Calculated properties

At the r2SCAN meta-GGA level, V3NiAl in P21/m shows a mean Bader charge (V) of 0.27 e, a mean Bader charge (Ni) of -1.54 e and a mean Bader charge (Al) of 0.73 e. According to r2SCAN+rVV10, rhombohedral RuLa7Cl12 in R-3 has a mean Bader charge (La) of 1.65 e, a mean Bader charge (Ru) of -2.28 e and a mean Bader charge (Cl) of -0.77 e. At the r2SCAN meta-GGA level, Fe2Pd8Au in C2/m shows a mean Bader charge (Fe) of 0.84 e, a mean Bader charge (Pd) of -0.18 e and a mean Bader charge (Au) of -0.21 e. At the r2SCAN meta-GGA level, ErCoSi2 in Cmcm shows a mean Bader charge (Er) of 1.63 e, a mean Bader charge (Co) of -1.07 e and a mean Bader charge (Si) of -0.28 e. At the r2SCAN+rVV10 level, SrCaPo2 in R-3m shows a mean Bader charge (Sr) of 1.45 e, a mean Bader charge (Ca) of 1.46 e and a mean Bader charge (Po) of -1.46 e. According to r2SCAN meta-GGA, monoclinic Sn3InSr2 in Cm has a mean Bader charge (Sr) of 1.34 e, a mean Bader charge (In) of -0.39 e and a mean Bader charge (Sn) of -0.76 e. According to r2SCAN meta-GGA, normal spinel SnMg2O4 in Fd-3m has a mean Bader charge (Mg) of 1.76 e, a mean Bader charge (Sn) of 2.40 e and a mean Bader charge (O) of -1.48 e. According to r2SCAN meta-GGA, tetragonal ZnIr4 in I4/m has a mean Bader charge (Ir) of -0.17 e and a mean Bader charge (Zn) of 0.67 e. According to r2SCAN meta-GGA, tetragonal RuHfSc4 in P4/mmm has a mean Bader charge (Sc) of 1.10 e, a mean Bader charge (Hf) of -1.87 e and a mean Bader charge (Ru) of -2.52 e. At the r2SCAN meta-GGA level, orthorhombic Rh3Ca2As4 in Fmmm shows a mean Bader charge (Ca) of 1.45 e, a mean Bader charge (Rh) of -0.43 e and a mean Bader charge (As) of -0.40 e. At the r2SCAN meta-GGA level, monoclinic PaMn2Tl3S6 in C2/m shows a mean Bader charge (Tl) of 0.60 e, a mean Bader charge (Mn) of 1.29 e, a mean Bader charge (Pa) of 2.33 e and a mean Bader charge (S) of -1.12 e. According to r2SCAN+rVV10, orthorhombic Bi2SnIn2Sr in Pmc2_1 has a mean Bader charge (Sr) of 1.36 e, a mean Bader charge (In) of 0.12 e, a mean Bader charge (Sn) of -0.19 e and a mean Bader charge (Bi) of -0.70 e.